Calculated properties

BaIn/SiO2 interface
functional: r2SCAN with HSE06 band edges
remark: a learned potential made the glass; doubtful
Schottky barrier to the valence band: 6.36 eV

CuMnAs(100)/CuSbS2(001) stack
functional: r2SCAN+rVV10
shortest interatomic distance across the interface: 2.29 Å
dipole-induced potential shift at the interface: -0.662 eV

InAs(110)/BaPdS2(110) stack
functional: r2SCAN+rVV10
work of separation per unit area: 0.524 J m⁻²
shortest interatomic distance across the interface: 2.70 Å
dipole-induced potential shift at the interface: 1.49 eV

hexagonal indium zirconium nitride (InZr3N2) [P63/mmc]
functional: r²SCAN
ΔE_f: -1.44 eV per atom